* HfSe in P6_3/mmc, hexagonal: WC computed energy band gap 0.00 eV
* LuScH2ClI3 in P3m1, trigonal: r²SCAN+D3(BJ) computed energy band gap 2.37 eV